Calculated properties

When Sr3Ca2Al5Sn [#187] is calculated with PET-OMat-S (machine-learned potential), the formation energy is -0.35 eV per atom.

We ran PET-MAD-S 1.6 (machine-learned potential) on W2Ir3RhAl2 [#107] and found that its formation energy is -0.63 eV per atom.

We ran DFT-PBEsol on TiMo2Si3Ge3 [#5] and found that its formation energy is -0.44 eV per atom.

When Y2Rh4AlGe3 [P-4m2] is calculated with BEEF-vdW, the formation energy is -0.86 eV per atom.

When AgAl7 [R-3m] is calculated with DFT-HSE06 (remark: doubtful: it includes the strain energy of another functional's geometry), the formation energy is 0.00 eV per atom.

We ran DFT-HSE06 on NiAlS2 [I-42d] and found that its formation energy is -1.02 eV per atom.

When KAg2VO4 [#121] is calculated with r2SCAN+D3(BJ)-ATM, the formation energy is -1.65 eV per atom.

When Ti2IrSi2 [P4/mbm] is calculated with DFT-HSE06 (remark: doubtful: it includes the strain energy of another functional's geometry), the formation energy is -1.04 eV per atom.

We ran DFT-r2SCAN on VO2 [I4/m] and found that its formation energy is -2.57 eV per atom. Experiment gives VO2 (P21/c) a formation enthalpy of -172 kcal/mol, or -2.486 eV/atom (298 K).

We ran MACE-MPA-0 (machine-learned potential) on Sc4As2PSe [#123] and found that its formation energy is -1.50 eV per atom.

We ran DFT-PBEsol on YTlSSe [P63mc] and found that its formation energy is -1.44 eV per atom.

When Cr8BC3 [#89] is calculated with DFT-r2SCAN (remark: doubtful: the reference from which the result counts may be unsound), the formation energy is 0.12 eV per atom.

We ran DFT-r2SCAN on ordered AlTe0.25S0.75 [#221] and found that its formation energy is -0.37 eV per atom.

When CsCo2P2 [#139] is calculated with DFT-HSE06 (remark: doubtful: it includes the strain energy of another functional's geometry), the formation energy is -0.35 eV per atom.

We ran mBEEF on MgLa3Al2 [#123] (remark: doubtful: it includes the strain energy of another functional's geometry) and found that its formation energy is -0.30 eV per atom.

We ran DFT-r2SCAN on TiV2Cr [#123] and found that its formation energy is 0.09 eV per atom.